Calculations on a 2-atom Pt cluster on θ-TaN(0001) with a full layer of NH in the sites of the next N with PBEsol (remark: an idealized termination; the same calculation in r2SCAN+rVV10 missed its lab check; reactions weren't searched for, so a lower one may exist) yield a relative energy of the surface-bond-cleaving geometry versus the lowest-lying intact geometry of -1.50 eV.
With LAK on r2SCAN geometries, we obtain for an O atom (bonded to 3 Ga; 3.02 Å from the defect) at an O vacancy holding one H (charge +1; as H on metal; the missing O was bonded to 3 Ga; nearest metals Ga at 1.9 Å, Ga at 2.0 Å, Ga at 2.4 Å, Ga at 2.8 Å and Ga at 3.6 Å) in Ga2O3 (amorphous) (remark: such values missed their lab check; a learned potential made the glass) a ¹⁷O NMR quadrupolar coupling parameter C_Q of 4.54 MHz.
With r²SCAN, we obtain for P replacing Ru at the Σ9 (221) symmetric tilt boundary about [1-10] in CsCl-type RuAl (0.80 nm² per solute atom) (remark: not checked against measurements; the fracture surfaces are metastable) a change in ideal work of separation per segregant atom, Rice-Wang thermodynamic model, segregant at its most favourable site on either fracture surface (negative if embrittling) of -1.51 eV, a solute-induced change in work of separation, with the solute at its most stable site on either fracture surface of -0.30 J m-2 and a solute segregation energy to the free surface of RuAl, substitutional bulk reference, most favourable site on either fracture surface (negative favours segregation) of -3.39 eV.
Calculations on CdTe (F-43m) with Li on 3.12% of the Cd sites (4.5×10²⁰ cm⁻³) (periodic array of neutral dopants, at the undoped r2SCAN+rVV10 lattice, no spin-orbit coupling) with HSE06 on r2SCAN geometries (remark: not checked against measurements) yield a hole–dopant scattering potential (rms matrix element × cell volume) for states 0.48 Å⁻¹ apart and 0.18 eV from the band edge of 19 eV Å³.